Relaxed structures from a DFT study of the aqueous cleavage of the Si-O bond of Si(OSiH3)2F-OSiH3 (a cluster model of SiO2) by H3PO4 with H3O⁺; 3 further explicit waters, its parts already together

They can include metastable forms and fragments. Learned potentials proposed many of the starting structures.

An intermediate (1 F, 21 H, 11 O, 1 P and 4 Si atoms, charge +1, singlet), relaxed in B3LYP-D4 in a continuum of water:
38
pbc="F F F"
F -1.433 -0.108 1.795
Si -1.005 0.218 0.171
O -2.021 1.496 0.067
Si -3.061 2.334 1.049
O -1.33 -1.305 -0.318
Si -1.91 -2.702 0.352
O -0.547 0.627 -1.6
Si -0.929 2.064 -2.425
O 1.919 0.605 2.751
P 1.83 0.028 1.331
O 1.707 -1.516 1.462
O 3.089 0.448 0.58
O 0.591 0.568 0.579
O 1.231 -0.915 -2.571
O 1.85 -2.86 -0.754
O -0.207 0.741 4.074
O 3.09 0.899 -1.818
H -4.173 1.456 1.48
H -3.584 3.458 0.242
H -2.337 2.852 2.232
H -1.017 -3.173 1.434
H -3.276 -2.488 0.884
H -1.948 -3.708 -0.734
H -0.48 3.225 -1.634
H -2.375 2.11 -2.708
H -0.155 1.958 -3.681
H 1.045 0.67 3.332
H 1.765 -2.063 0.606
H 2.441 0.268 -2.225
H 1.417 -1.689 -1.981
H 1.098 -1.263 -3.467
H 0.128 -0.019 -2.033
H 1.285 -3.651 -0.763
H 2.752 -3.189 -0.908
H -0.412 1.656 4.327
H -0.856 0.508 3.379
H 2.754 1.791 -2.007
H 3.067 0.666 -0.501
